DFT results

| Crystal | Symmetry | System | Theory | Remark | Result |
|---|---|---|---|---|---|
| unsupported ultrathin film of rutile-phase TiO2 (P42/mnm) consisting of 6 cation planes parallel to (110) | - | 2×1 cell, bare, 2 Al on Ti sites and 1 O vacancy per 38 Å² cell, dopants in the outermost cation layer | one-shot HSE06 on r2SCAN+rVV10 orbitals and geometries | not checked against measurements; the k-mesh can miss a band edge | ionisation potential of the dopant-side surface 7.91 eV; ionisation energy of the far face 8.31 eV |
| cubic scandium oxide | - | F–F complex (F_O–F_O), global-minimum configuration found for each charge state | r²SCAN | one charge would lose its carrier to a band; not checked against measurements | (0/1−) level relative to the valence band maximum 4.49 eV; linear pressure coefficient of ε(0/-1) − E_VBM 15 meV/GPa; d(EC − ET)/dp, 0/-1 level -6 meV/GPa |
| α-alumina | R-3c, No. 167 | Cl–Zr complex (Cl_O–Zr_Al), charge 0, spin 1, about C1 symmetry, nucleus: O with 3 Al at 1.82 to 1.95 Å and 1 Zr at 2.31 Å, 2.31 Å from the atom with the most spin | PBEsol on HSE06 geometries | the ground state is unsure; the sign means little, as η is near 1 | quadrupolar coupling constant χ of oxygen-17 2.51 MHz |
| bare monoclinic HfO2(001) | - | surface Hf atom (bonded to 5 O, and to Cl of the adsorbate; 1.2 Å below the adsorbate-free surface's top heavy atom; one of 2 alike) beside reacted AlCl3 (split into AlCl2 (on Hf and O) and Cl (on Hf)), coverage 0.95 per nm² | r2SCAN ΔSCF on r2SCAN+rVV10 geometries | its lab check passed, but had no case like this; the surface is metastable, as it has a lower form; other products may be lower; less sure for a transition metal in a compound | ΔBE(Hf 4f7/2) vs. the substrate peak 0.10 eV; Hf 4f7/2 XPS shift due to initial-state effects, measured from the substrate's own peak -0.08 eV; final-state relaxation term in BE(Hf 4f7/2) − BE(substrate Hf 4f7/2) 0.18 eV |
| monoclinic gallium oxide | - | N–Zr complex (N_O–Zr_Ga), charge 0, on the O site with 4 Ga at 1.87 to 2.07 Å and the Ga site with 6 O at 1.94 to 2.07 Å, atom: N with 3 Ga at 1.86 to 2.00 Å and 1 Zr at 2.11 Å, part of the defect | PBEsol ΔSCF on r2SCAN geometries | such values missed their lab check | ΔEB(N 1s) relative to N_O (q = -1) 0.35 eV |
| amorphous SiO2 with 4.1 F per nm² | - | etch step (*O)2SiF2 + Cl2(g) → (*O)SiClF2 + *OCl (Cl2 breaking the Si-O back bond), at a site where one Si atom starts bonded to F at 1.56, F at 1.58, O at 1.60, O at 1.61 Å, 1.45 nm² cell | transition-state theory on rev-vdW-DF2//r2SCAN+rVV10 | r2SCAN+rVV10 missed its lab check on barriers; a lower path may exist; one patch of a glass that a learned potential made; one site of one small amorphous model; the surface is metastable, as it has a lower form | log10 of the rate of passing over the activation barrier in s⁻¹ per available site, gas reactant at 1 Torr, 25 °C -38.0; log10 of the rate of passing over the activation barrier in s⁻¹ per available site, gas reactant at 1 Torr, 250 °C -20.6; log10 of the rate of passing over the activation barrier in s⁻¹ per available site, gas reactant at 1 Torr, 600 °C -11.2; log10(k/s⁻¹) from the adsorbed state at 25 °C -32.6; log10(k/s⁻¹) from the adsorbed state at 250 °C -13.4; log10(k/s⁻¹) from the adsorbed state at 600 °C -3.2 |
| clean Mo(110) surface after addition of 4.8 Cl/nm² | - | recoil ejection of Mo from the surface, outward normal recoil of Mo (10 Mo-Mo, 2 Mo-Cl surface bonds, depth 1.82 Å below the top atom), cell area 0.84 nm², 0 K | PBEsol on r2SCAN geometries | the same calculation in r2SCAN missed its lab check on differences between elements' cohesive energies | single-point removal energy of neutral Mo with no geometry optimization 8.68 eV |
| In2O3(111) (bixbyite, hydroxylated, bridging OH: 3.4 nm⁻²) | - | O atom (in C2H3O2; bonded to C, and to In of the surface) of reacted acetic acid (split into C2H3O2 (on In) and H (on O)), θ = 0.56 nm⁻² | r2SCAN ΔSCF on r2SCAN+rVV10 geometries | other products may be lower | binding energy Eb of the oxygen 1s level with respect to the vacuum level of the surface without adsorbates (calibrated to one measured line) 536.17 eV; ΔBE(O 1s) vs. the substrate peak 2.30 eV; O 1s XPS shift due to initial-state effects, measured from the substrate's own peak 0.91 eV; final-state relaxation term in BE(O 1s) − BE(substrate O 1s) 1.39 eV |
| orthorhombic perovskite lead zirconate | Pbam, No. 55 | K incorporated on the Pb sublattice, 4h position coordinated to 8 O (mean distance 2.73 Å), μi referenced to the elemental phases | rev-vdW-DF2 with HSE06 band edges | not checked against measurements | ΔHf (EF = E_VBM + Eg/2) -1.58 eV; favored charge state for the Fermi level at the gap center -1 e |
| N vacancy near the interface of SiO2 on Si3N4 (model 2) | - | site in the amorphous Si3N4 film, 2.2 Å off interface 2, CN = 3 (Si) | HSE | one site in one model; the glass itself may hold the carrier; the defect moves or rebonds away from this site; this method missed its lab check; includes rebonding | 1D configuration coordinate offset ΔQ, charge states -1/-3 11.6 amu^½ Å |
| polar orthorhombic (Pca21) Hf0.5Zr0.5O2 with Y on 6.25% of the cation sites and H on 3.12% of the anion sites | - | stress-free, one quasi-random Hf15Zr15Y2O62H2 cell, uniform polarization reversal with oxygen crossing the cation planes, through Pbcm | GGA-PBEsol | the same calculation in r2SCAN+rVV10 missed its lab check; real films switch at far lower fields | intrinsic coercive field for forward switching, from the steepest slope of the energy path 15.5 MV/cm; Ec,int from the path's maximum slope, backward direction 15.3 MV/cm |
| a-InGaZnO4 (6.9 OH/nm²) | - | band of the umbrella of CH3 bonded to C (one mode per cell) at the reacting site after the step O-H* + ZnEt2 → O-ZnEt* + C2H6, simulation cell of 1.2 nm² | rev-vdW-DF2 | such values missed their lab check in r2SCAN+rVV10; one small patch, and a learned potential made the glass; the product may have lower forms | harmonic frequency 1356 cm⁻¹ |